Calculated properties

Within r2SCAN, Sr10Fe10O29 (Pmmm) is found to have a bulk modulus of 155 GPa.
A (201) slab of trinickel boride (Ni3B) (Pnma) (spin-restricted) was studied in LDA, where its work function equals 5.39 eV.
Within HSE06, hexagonal ErInO3 (remark: 4f levels left out) is found to have a computed band gap of 3.51 eV.
CaLaAuSi3 (Fmmm) was studied in r2SCAN, where its net moment equals 0.00 μB/atom.